DFT results

[r²SCAN] RbGaF3 (rubidium gallium fluoride) in Fm-3m: net magnetization = 0.00 μB per atom
[r²SCAN] LiPO3 in I-42d: clamped-ion permittivity ε_∞ computed with the r2SCAN functional = 2.36
[r²SCAN] intermetallic YCoGa2 in Cmmm: crystal density = 6.73 g/cc, formation energy with respect to competing phases = 51 meV/atom, E_coh per atom = 4.16 eV atom⁻¹, electronic DOS g(E_F) = 0.70 per eV per atom
[r²SCAN] Mg2RhH5 in I4mm: formation energy = -0.37 eV atom⁻¹
[PBEsol, at 300 K with vibrations] intermetallic PaIr2Ga in P63/mmc: vibrationally corrected PBEsol equilibrium volume at room temperature = 17.93 Å^3/atom
[r²SCAN] Ag2ScInS4 (silver scandium indium sulfide) in R-3m: net magnetization = 0.00 μB per atom
[r²SCAN] FeCo3B4 (iron cobalt boride) in Pmm2: G = 151.4 GPa, modulus of elasticity = 387 GPa
[r²SCAN] Sr5Co2Fe2O11 (strontium cobalt iron oxide) in I4/mmm: net magnetization = 0.00 μB per atom
[optB86b-vdW] Au4P2S6 in P1: crystal density = 6.65 g/cc, formation energy with respect to competing phases = 20 meV/atom
[r²SCAN] Li2OsNbO6 (lithium osmium niobium oxide) in R-3: maximum local magnetic moment = 1.23 μB, saturation magnetization = 0.00 T, energy by which FM order is favored over the best competing order = -374 meV per magnetic atom
[r2SCAN+U] Ca3Co5O10 (calcium cobalt oxide) in P-1: net magnetization = 0.17 μB per atom
[r²SCAN] U4FeSi3 in I4/mcm: formation energy = -0.33 eV atom⁻¹
[PBE] RuOCl2 in Cmmm: mean atomic volume = 23.0 Å^3/atom
[r2SCAN+U+rVV10] TiWBr6 (titanium tungsten bromide) in P42/m: crystal density = 4.85 g/cc, formation energy with respect to competing phases = 25 meV/atom
[r²SCAN] Ni6BeP2 (nickel beryllium phosphide) in P-62m: mean atomic volume = 10.3 Å^3/atom
[r²SCAN] Rb3Cr(O2)4 in I-42m: formation energy = -1.26 eV atom⁻¹
[r²SCAN] Li2MgGeO4 in Pmn21: bulk modulus B = 91 GPa
[r2SCAN+rVV10] Ba3Au2O6 (barium gold oxide) in C2/m: mean atomic volume = 17.5 Å^3/atom
[r²SCAN] NaLiS (sodium lithium sulfide) in P-62m: formation energy = -1.36 eV atom⁻¹
[r²SCAN] LiMnCrSe2 (lithium manganese chromium selenide) in P-4m2: crystal density = 4.22 g/cc, formation energy with respect to competing phases = 91 meV/atom, E_coh per atom = 3.54 eV atom⁻¹
[r²SCAN] Li4AlNbO6 (lithium aluminum niobium oxide) in C2: crystal density = 3.82 g/cc, formation energy with respect to competing phases = 33 meV/atom, E_coh per atom = 5.49 eV atom⁻¹
[r2SCAN+U] Na2MnCl4 in Pbam (remark: the magnetic order is undecided): maximum local magnetic moment = 4.49 μB, saturation magnetization = 0.00 T, energy by which FM order is favored over the best competing order = 0.0 meV per magnetic atom
[PBEsol+DMFT at 600 K with a fixed double counting, paramagnetic] intermetallic Zr5MnGa3 in P63/mcm, double counting: fixed, kelvin: 600: PM-state E_gap (DMFT) = 0.0 eV, largest screened local moment along one axis from paramagnetic DMFT = 3.8 μB, largest unscreened (instantaneous) local moment along one axis within DMFT = 3.91 μB
[r²SCAN] NiThS (nickel thorium sulfide) in P63/mmc: mean atomic volume = 17.7 Å^3/atom
[r2SCAN+rVV10] NaTbSe2 in R-3m: crystal density = 5.59 g/cc, formation energy with respect to competing phases = -142 meV/atom
[r²SCAN] YRhAs in P-62m: crystal density = 8.05 g/cc, formation energy with respect to competing phases = 47 meV/atom, E_coh per atom = 5.37 eV atom⁻¹, electronic DOS g(E_F) = 0.65 per eV per atom
[r2SCAN+U] FeOs2O6 (iron osmium oxide) in C2/m: maximum local magnetic moment = 3.93 μB, saturation magnetization = 0.50 T, abs((N_↑ − N_↓)/(N_↑ + N_↓)) at E_F = 12 %, energy by which FM order is favored over the best competing order = 78.8 meV per magnetic atom
[r²SCAN] ordered Mg1.5Zn1.5Mn in Pn-3m: net magnetization = 0.96 μB per atom
[HSE06] AlSiP3 in Pnma: theoretical band gap E_g = 0.87 eV
[an optimally tuned hybrid (PBE-based)] CsRbLu2O4 in P-6m2: tuned short-range exact-exchange mixing parameter = 24.1 %, position variance ⟨r²⟩ − ⟨r⟩² of the tuning Wannier function = 1.63 Å²
[r²SCAN] PtSiS in Pca21: clamped-ion permittivity ε_∞ computed with the r2SCAN functional = 13.57
[the free ion's multiplets] CeNi2Ge2 in I4/mmm: effective magnetic moment of the free f ion at room temperature = 2.6 μB